DFT results

Te2 Ti1 Zr2 (#63) by optB88-vdW (remark: doubtful: it includes the strain energy of another functional's geometry) -> mixing enthalpy with respect to I4/mmm Zr₃Te₂ and I4/mmm Ti₃Te₂ 31.55 meV/atom